Q: What does DFT (PBE) give for the (010) surface of W2Mo in Fmmm (8.9 Å film) (remark: doubtful: it includes the strain energy of another functional's geometry)?
A: The γ_surf is 3.1 J/m².

Task: estimate the PBEsol+D3(BJ) result for the (11-20) surface plane of trigonal CdZnSe₂ in P3m1 (8.2 Å film) (remark: doubtful: it includes the strain energy of another functional's geometry).
Answer: γ_surf 0.5 J/m²

Q: What does DFT (PBE) give for the (010) surface plane of orthorhombic IrNiSi₂ in Pmc2₁ (17.9 Å film)?
A: The γ_surf is 2.6 J/m².

Task: estimate the DFT (PBEsol) result for the (001) surface plane of monoclinic MgTiO₃ in C2/m (19.1 Å film).
Answer: γ_surf 0.6 J/m²